At the r2SCAN level, RhPtLa₂P₂ (space group P-6m2) shows a DOS within ~0.2 eV of EF of 0.297 states/eV per atom, an isotropically averaged Drude plasma energy of 3.390 eV, an in-plane Drude plasma frequency of 4.119 eV, an unscreened plasma frequency along c of 0.732 eV, a product of resistivity and electron mean free path, averaged over directions of 25.96 10⁻¹⁶ Ω m² and a ρλ figure of merit for basal-plane transport of 17.61 10⁻¹⁶ Ω m².

According to HSE06, monoclinic Ga2S3 (space group Cc) has a computed Eg of 2.99 eV. As measured, Ga2S3 (Cc) has an optical gap of 3.44 eV (α, monoclinic).

According to MACE-MPA-0 (machine-learned potential), Pb₃NbTi₂Mg₆ (space group C2/m) (remark: without LO-TO splitting) has an ω_max(Γ) of 259 cm-1.

At the r2SCAN level, W₃Ti (space group Cmcm) shows an atomic volume of 15.8 Å³ per atom.

At the PET-MAD-S 1.6 (machine-learned potential) level, AlGa₃SbAs₃ (space group Amm2) shows a G_Hill of 37.64 GPa, a Young's modulus E in the Hill approximation of 93.90 GPa, a Poisson's ratio νH in the Hill approximation of 0.247, an estimated Vickers hardness (empirical correlation) of 5.683 GPa, a polycrystalline P-wave velocity of 4.745 km/s and a shear sound speed (polycrystalline) of 2.749 km/s.

At the PBEsol level, Ga5P2As3 (space group I-4m2) (on the lattice of In5P2As3) (remark: without LO-TO splitting) shows an ω_max(Γ) of 275 cm-1.

According to PBEsol, NiCaC (space group P4₂/mmc) (at the lattice parameters of CaNiN) has a net magnetic moment μ of 0.00 μB/atom.

According to r2SCAN, LaTeO₃F (space group P-1) (uniaxial [100] strain of -0.5%) (remark: without LO-TO splitting) has an ω_max(Γ) of 786 cm-1.

According to SOGGA11, Pd₂Ti (space group I4/mmm) (uniaxial [001] strain of -1%) has an atomic volume of 15.7 Å³ per atom.

According to HSEsol+SOC, Sn₈RhRu₃ (space group P422) ((100)-plane biaxial strain: +2%) has an atomic volume of 19.3 Å³ per atom.

According to HSE06, Si₂CGe (space group I-42d) (-2.25% biaxial (001) strain at constant perpendicular cell length) has a computed Eg of 1.26 eV.

At the LDA level, RhPtMo₂ (space group P4/mmm) shows a formation energy per atom of -0.29 eV atom⁻¹.